* bare alpha-Al2O3(0001), recoil ejection of O from the surface, kick 50° from the outward normal at a random open azimuth to the O atom with 3 O-Al bonds to the surface, 0.14 Å below the highest atom, 1.37 nm² cell at 0 K, single trajectory after a 15.08 eV recoil: r²SCAN molecular dynamics instantaneous E_k of O in the surface-normal direction at 6.21 fs 5.68 eV, instantaneous E_k of O in the surface-normal direction at 12.51 fs 4.77 eV, instantaneous E_k of O in the surface-normal direction at 19.26 fs 4.09 eV, instantaneous E_k of O in the surface-normal direction at 26.87 fs 3.70 eV, instantaneous E_k of O in the surface-normal direction at 35.14 fs 3.12 eV, instantaneous E_k of O in the surface-normal direction at 42.84 fs 2.68 eV